Simulation summary

According to r2SCAN on r2SCAN+rVV10 geometries, a substrate-free Hf₀.₅Zr₀.₅O₂ film 6 cation layers thick, cut parallel to the (1̄11) plane of the monoclinic P21/c crystal (Hf and Zr in alternate planes, bare, doped with 1 La for Hf and 1 F for O per 44 Å² cell, dopants in the second cation layer) (remark: the same calculation in r2SCAN+rVV10 missed its lab check) has a La segregation energy with respect to the middle of the slab (negative values favour segregation) of -0.029 eV per La.

At the r2SCAN+rVV10 level, an antipolar Pbca HfO₂ (001) slab in vacuum (6 cation layers) (indexed on a 10.0 × 5.2 × 5.0 Å cell, bare, doped with 2 La for Hf and 1 O vacancy per 52 Å² cell, dopants in the outermost cation layer) (remark: this method missed its lab check) shows a La segregation energy with respect to the middle of the slab (negative values favour segregation) of -1.258 eV per La.

According to LDA on r2SCAN+rVV10 geometries, a free-standing (001) film of 6 cation layers cut from monoclinic (P21/c) ZrO2 (2×1 cell, bare, doped with 2 La for Zr and 1 O vacancy per 54 Å² cell, dopants in the second cation layer) (remark: the same calculation in r2SCAN+rVV10 missed its lab check; includes a lasting rearrangement of the host; the doped film is only metastable with the dopants in the middle) has a La segregation energy with respect to the middle of the slab (negative values favour segregation) of -0.618 eV per La.

According to LDA on r2SCAN+rVV10 geometries, a freestanding anatase (I41/amd) TiO₂ (101) slab with 6 cation layers (2×1 cell, bare, doped with 1 La for Ti and 1 interstitial H per 39 Å² cell, dopants in the outermost cation layer) (remark: the same calculation in r2SCAN+rVV10 missed its lab check) has a La segregation energy with respect to the middle of the slab (negative values favour segregation) of -1.525 eV per La.